{"formula": "Al₂MgO₄ spinel", "sg": "Fd3̄m, no. 227", "case": "ion: Cu, by: interstitial, directions: 1", "xc": "r²SCAN (on a learned potential's structures, which DFT didn't relax again where its forces were small, with any size correction from that potential's own relaxations)", "migration barrier for interstitial Cu along the easiest path [eV]": 0.18}
{"formula": "Bi₂ClO₄Sm", "sg": "P4/mmm, no. 123", "xc": "r²SCAN (on a learned potential's structures, which DFT didn't relax again where its forces were small, with any size correction from that potential's own relaxations)", "migration barrier for interstitial Cu along the easiest path [eV]": 0.57}
{"formula": "CdGeN2", "sg": "I-42d", "case": "ion: Cu, by: interstitial, directions: 1", "xc": "r²SCAN (on a learned potential's structures, which DFT didn't relax again where its forces were small, with any size correction from that potential's own relaxations)", "migration barrier for interstitial Cu along the easiest path [eV]": 1.014}
{"formula": "BaZr(BO3)2", "sg": "R-3c", "xc": "r²SCAN (on a learned potential's structures, which DFT didn't relax again where its forces were small, with any size correction from that potential's own relaxations)", "migration barrier for interstitial Cu along the easiest path [eV]": 0.174}
{"formula": "CaO₆Si₂Zn clinopyroxene", "xc": "r²SCAN (on a learned potential's structures, which DFT didn't relax again where its forces were small, with any size correction from that potential's own relaxations)", "migration barrier for interstitial Cu along the easiest path [eV]": 0.15}
{"formula": "KTaO3", "sg": "Pm-3m", "xc": "r²SCAN (on a learned potential's structures, which DFT didn't relax again where its forces were small, with any size correction from that potential's own relaxations)", "migration barrier for interstitial Cu along the easiest path [eV]": 1.204}
{"formula": "mullite-type Al₄Bi₂O₉", "case": "ion: Cu, by: interstitial, directions: 1", "xc": "r²SCAN (on a learned potential's structures, which DFT didn't relax again where its forces were small, with any size correction from that potential's own relaxations)", "migration barrier for interstitial Cu along the easiest path [eV]": 1.139}
{"formula": "Gd3Al5O12", "sg": "Ia-3d", "xc": "r²SCAN (on a learned potential's structures, which DFT didn't relax again where its forces were small, with any size correction from that potential's own relaxations)", "migration barrier for interstitial Cu along the easiest path [eV]": 0.35}
{"formula": "IrLa₂O₆", "sg": "P2₁/c, no. 14", "xc": "r²SCAN (on a learned potential's structures, which DFT didn't relax again where its forces were small, with any size correction from that potential's own relaxations)", "migration barrier for interstitial Cu along the easiest path [eV]": 1.884}
{"formula": "Mg₄N₄Ti", "sg": "P1̄, no. 2", "xc": "r²SCAN (on a learned potential's structures, which DFT didn't relax again where its forces were small, with any size correction from that potential's own relaxations)", "migration barrier for interstitial Cu along the easiest path [eV]": 1.107}
{"formula": "AlLu₃O₆", "sg": "R3̄, no. 148", "xc": "r²SCAN (on a learned potential's structures, which DFT didn't relax again where its forces were small, with any size correction from that potential's own relaxations)", "remark": "here with no correction for the supercell's size", "migration barrier for interstitial Cu along the easiest path [eV]": 1.503}
{"formula": "Ba₂O₆SbTb", "sg": "Fm3̄m, no. 225", "xc": "r²SCAN (on a learned potential's structures, which DFT didn't relax again where its forces were small, with any size correction from that potential's own relaxations)", "migration barrier for interstitial Cu along the easiest path [eV]": 1.375}
{"formula": "Ni2Mo3O8", "sg": "P63mc", "case": "ion: Cu, by: interstitial, directions: 1", "xc": "r²SCAN (on a learned potential's structures, which DFT didn't relax again where its forces were small, with any size correction from that potential's own relaxations)", "migration barrier for interstitial Cu along the easiest path [eV]": 0.854}
{"formula": "Y2O2(O2)", "sg": "C2/m", "case": "ion: Cu, by: interstitial, directions: 1", "xc": "r²SCAN (on a learned potential's structures, which DFT didn't relax again where its forces were small, with any size correction from that potential's own relaxations)", "migration barrier for interstitial Cu along the easiest path [eV]": 1.231}
{"formula": "Cd₂HgO₃", "sg": "R3̄m, no. 166", "xc": "r²SCAN (on a learned potential's structures, which DFT didn't relax again where its forces were small, with any size correction from that potential's own relaxations)", "migration barrier for interstitial Cu along the easiest path [eV]": 0.684}
{"formula": "smirnite (Bi₂O₅Te)", "xc": "r²SCAN (on a learned potential's structures, which DFT didn't relax again where its forces were small, with any size correction from that potential's own relaxations)", "migration barrier for interstitial Cu along the easiest path [eV]": 0.406}